1. Cs2MgAs2 (Cmcm, #63): HSEsol ΔHf -0.5 eV/atom
2. Mo9H11 (R-3m, #166): r²SCAN ΔHf 0.0 eV/atom
3. Tl3MnBr5 (C2/c, #15): r²SCAN+rVV10 ΔHf -1.0 eV/atom
4. Eu3SnN (Pm-3m, #221): r²SCAN ΔHf -1.0 eV/atom